PBEsol gives SnGeTiSiO₈ [Imm2, no. 44] a calculated widest gap near the Fermi level of 1.850 eV and a calculated gap between filled and empty levels of 1.850 eV. HSE06@PBE predicts that a neutral O vacancy (site 4 of 5) in Cd2SiMoO7 [Cm] (33-atom cell) has a calculated widest gap near the Fermi level of 2.126 eV and a calculated gap between filled and empty levels of 1.872 eV. LDA predicts that MgCd₅Te₆ [P3m1, no. 156] has a calculated widest gap near the Fermi level of 0.701 eV and a calculated gap between filled and empty levels of 0.701 eV. r2SCAN predicts that a sheet of ZrPtS₂Se₂ has a calculated widest gap near the Fermi level of 0.868 eV and a calculated gap between filled and empty levels of 0.868 eV.